compound, functional, shortest adsorbate-to-substrate C–Rh bond distance [Å], shortest adsorbate-to-substrate O–Rh bond distance [Å], d_max(C-H) within the adsorbate [Å], "r_max(C–C), adsorbate-internal bonds [Å]", intra-adsorbate C–O bond length [Å]
CH2CH(CH)O adsorbed on Rh(100), rev-vdW-DF2, 1.99, 2.04, 1.11, 1.52, 1.47